r²SCAN+rVV10 predicts that AlSbSe4 in C2/m (at 300 K) has a phonon frequency at which cumulative κ_lat reaches 50% of the total of 48 cm-1 and a phonon frequency at which cumulative κ_lat reaches 90% of the total of 100 cm-1.
DFT (r2SCAN) predicts that Cu3AsS4 in P-43m (at 300 K) has a phonon frequency at which cumulative κ_lat reaches 50% of the total of 49 cm-1 and a phonon frequency at which cumulative κ_lat reaches 90% of the total of 105 cm-1.
DFT (r2SCAN) predicts that HoBi2O4I in P4/mmm (at 300 K) has a phonon frequency at which cumulative κ_lat reaches 50% of the total of 61 cm-1 and a phonon frequency at which cumulative κ_lat reaches 90% of the total of 282 cm-1.
DFT (r2SCAN) gives RhScLa2O6 in P2_1/c, No. 14 (T = 600 K) a phonon frequency at which cumulative κ_lat reaches 50% of the total of 49 cm-1 and a phonon frequency at which cumulative κ_lat reaches 90% of the total of 163 cm-1.
r²SCAN+U gives Cr2NiGeO6 in R3, No. 146 (T = 300 K) a phonon frequency at which cumulative κ_lat reaches 50% of the total of 88 cm-1 and a phonon frequency at which cumulative κ_lat reaches 90% of the total of 184 cm-1.
r²SCAN+U gives BaDy2MnO5 in Pnma (at 300 K) a phonon frequency at which cumulative κ_lat reaches 50% of the total of 49 cm-1 and a phonon frequency at which cumulative κ_lat reaches 90% of the total of 155 cm-1.
r²SCAN+U predicts that CoCaSi2O6 pyroxene (T = 600 K) has a phonon frequency at which cumulative κ_lat reaches 50% of the total of 91 cm-1 and a phonon frequency at which cumulative κ_lat reaches 90% of the total of 442 cm-1.
r²SCAN+rVV10 gives MgCsSb in P4/nmm, No. 129 (T = 300 K) a phonon frequency at which cumulative κ_lat reaches 50% of the total of 35 cm-1 and a phonon frequency at which cumulative κ_lat reaches 90% of the total of 93 cm-1.